Computed values

Task: estimate the MEAM (force field) result for face-centered cubic Pd.
Answer: Hill-averaged shear modulus GH 49.77 GPa, Hill Young's modulus EH 137.7 GPa, energy per atom referenced to the P63/mmc structure -10.16 meV atom⁻¹, Poisson's ratio (Voigt–Reuss–Hill average) 0.383, polycrystalline P-wave velocity 4.673 km s⁻¹ and transverse elastic wave velocity in the polycrystal 2.035 km s⁻¹
As measured, it has a shear modulus of 43 GPa (polycrystal, coarse-grained, fully dense), a Young's modulus of 117 GPa (99.5% purity), a Poisson's ratio of 0.375, a longitudinal speed of sound of 4.57 km/s (ultrasonic) and a transverse speed of sound of 2.005 km/s (cubic, 0 K).

Q: What does optB88-vdW give for trigonal TiSnTaTe6 (P3m1, trigonal) (remark: doubtful: it includes the strain energy of another functional's geometry)?
A: The formation energy from the elements is -0.32 eV/atom.

Q: What does DFT-PBEsol give for Ni2CuSn (Fm-3m) (+1.5% uniaxial strain along [001])?
A: The DOS within ~0.2 eV of EF is 0.540 states/eV per atom, the average band velocity magnitude at EF is 6.191 10⁵ m/s, the elastic strain energy is 0.033 meV atom⁻¹ and the uniaxial stress (+ tensile, − compressive) is -0.043 GPa.

Task: estimate the DD-r2SCANH result for tetragonal Mg3Sn2ZnO6 (P4mm, tetragonal) (at 4.5 GPa).
Answer: calculated Eg^dir 3.012 eV

Q: What does DFT (LDA) give for IrGe (Pnma) (at 3 GPa)?
A: The DOS within ~0.2 eV of EF is 0.538 states/eV per atom.

Task: estimate the DFT (r2SCAN) result for tetragonal CsPbBr3 (-3% uniaxial strain along [100], other dimensions held).
Answer: elastic strain energy 3.381 meV atom⁻¹ and uniaxial stress (+ tensile, − compressive) -0.842 GPa

Task: estimate the SCAN+rVV10 result for triclinic C56H62Si2 (P-1, triclinic) (remark: doubtful: it includes the strain energy of another functional's geometry).
Answer: formation energy from the elements -0.08 eV/atom

Q: What does HSE12s give for orthorhombic W2VSnS8 (Imm2, orthorhombic) (-2.25% biaxial strain in the (010) plane)?
A: The calculated VBM–CBM gap is 0.00 eV.